Simulation summary

crystal & case & theory & remark & result \\
\hline
SiH$_{3}$CH$_{3}$* dissociation to SiH$_{2}$CH$_{3}$* and H* on CH$_{3}$CH(CH$_{3}$)O-precovered (4.4 nm⁻²), Si-terminated C54-TiSi$_{2}$(111) & supercell area of 1.36 nm² & RPBE//rev-vdW-DF2 & the surface itself rearranges; the layer rearranges into a lower form than its reference; an adsorbed state may be short-lived; the layer has a lower arrangement that the search missed; the saddle has no imaginary mode on a rigid slab; counts from the reactant's rearranged layer; the top may be too high, as its layer is in a higher form than the reactant's; the search may have missed a lower arrangement of the layer; a reactant or product has no intact minimum; the reactant is unbound in this method, so this means little & intrinsic activation energy of the surface step, from the adsorbed reactant 2.13 eV \\
silicon (001) (clean, 2x1 reconstruction) & band of the skeletal bend at C bonded to four Si (mixed with the motion of the slab's own bonds; symmetric Si-C stretch of C bonded to four Si; one mode per cell) at the reacting site after the step Si2H6(g) → Si2H5* + H* (at the two atoms of one dimer (bare Si and bare C)), 2.4 nm² surface cell & rev-vdW-DF2 & the product may have lower forms & vibrational frequency in the harmonic approximation 575 1/cm \\
gaseous MgCl(NiPr2)⁺ & doublet, cation of: chloro(diisopropylamido)magnesium & ωB97X-D3(BJ) & - & zero-point energy 5.331 eV \\
amorphous InGaZnO_x (In/Ga/Zn molar ratio 5/1/6) & O atom (bonded to 1 Ga and 2 Zn; 3.52 Å from the defect) at interstitial H (charge +1; as a hydroxyl; nearest metals Zn at 2.5 Å, Zn at 2.5 Å, Zn at 2.5 Å, Zn at 2.6 Å and Zn at 2.8 Å) & HSE06 on r²SCAN geometries & such values missed their lab check; a learned potential made the glass; includes a lasting rearrangement of the glass & ¹⁷O quadrupole coupling constant (C_Q) 5.54 MHz \\